First-principles data

r2SCAN+rVV10 gives a neutral P atom on As's site in clean (110)-oriented InAs surface (1.57 nm² surface cell) (remark: this method missed its lab check) a segregation energy from the sixth atomic layer to the top atomic layer (negative if favourable) of 0.18 eV, a segregation energy from the sixth atomic layer to the second atomic layer (negative if favourable) of 0.00 eV, a segregation energy from the sixth atomic layer to the third atomic layer (negative if favourable) of 0.03 eV and a segregation energy from the sixth atomic layer to the fourth atomic layer (negative if favourable) of 0.00 eV. rev-vdW-DF2//r2SCAN+rVV10 predicts that a neutral B atom on Ga's site in clean (110)-oriented GaAs surface (1.35 nm² surface cell) (remark: r2SCAN+rVV10 missed its lab check) has a segregation energy from the sixth atomic layer to the top atomic layer (negative if favourable) of 0.02 eV, a segregation energy from the sixth atomic layer to the second atomic layer (negative if favourable) of -0.07 eV, a segregation energy from the sixth atomic layer to the third atomic layer (negative if favourable) of -0.07 eV and a segregation energy from the sixth atomic layer to the fourth atomic layer (negative if favourable) of -0.02 eV. HSE06-D3(BJ)//r2SCAN+rVV10 predicts that a neutral Te atom on Ge's site in (110) face of germanium capped with chlorine atoms (1.36 nm² surface cell) (remark: r2SCAN+rVV10 missed its lab check; includes the strain of a crowded layer) has a segregation energy from the sixth atomic layer to the top atomic layer (negative if favourable) of -1.83 eV, a segregation energy from the sixth atomic layer to the third atomic layer (negative if favourable) of -0.61 eV and a segregation energy from the sixth atomic layer to the fourth atomic layer (negative if favourable) of -0.12 eV. RPBE//r2SCAN+rVV10 predicts that a neutral Cd atom on In's site in clean mixed-dimer InP(001)-(2×4) surface (2.77 nm² surface cell) (remark: r2SCAN+rVV10 missed its lab check) has a segregation energy from the sixth atomic layer to the top atomic layer (negative if favourable) of -0.50 eV, a segregation energy from the sixth atomic layer to the second atomic layer (a fourfold site next to one cation) (negative if favourable) of -0.24 eV, a segregation energy from the sixth atomic layer to the second atomic layer (a fourfold site next to two cations) (negative if favourable) of -0.33 eV, a segregation energy from the sixth atomic layer to the second atomic layer (a threefold site next to one cation) (negative if favourable) of -0.56 eV and a segregation energy from the sixth atomic layer to the fourth atomic layer (negative if favourable) of -0.21 eV. r2SCAN+rVV10 gives a neutral Bi atom on Ge's site in (110) face of germanium capped with chlorine atoms (1.36 nm² surface cell) (remark: this method missed its lab check; includes the strain of a crowded layer) a segregation energy from the sixth atomic layer to the top atomic layer (negative if favourable) of -0.82 eV, a segregation energy from the sixth atomic layer to the second atomic layer (negative if favourable) of -0.56 eV, a segregation energy from the sixth atomic layer to the third atomic layer (negative if favourable) of -0.14 eV, a segregation energy from the sixth atomic layer to the fourth atomic layer (negative if favourable) of -0.10 eV and a segregation energy from the sixth atomic layer to the top atomic layer, with that site's Cl gone to the gas as ½ Cl2 (negative if favourable) of -0.62 eV. r2SCAN+rVV10 predicts that a neutral Se atom on As's site in clean InAs(110) (1.57 nm² cell) (remark: this method missed its lab check; may include the trapping of the dopant's carrier) has a segregation energy from the sixth atomic layer to the top atomic layer (negative if favourable) of -0.66 eV, a segregation energy from the sixth atomic layer to the second atomic layer (negative if favourable) of -0.22 eV, a segregation energy from the sixth atomic layer to the third atomic layer (negative if favourable) of -0.06 eV and a segregation energy from the sixth atomic layer to the fourth atomic layer (negative if favourable) of -0.02 eV.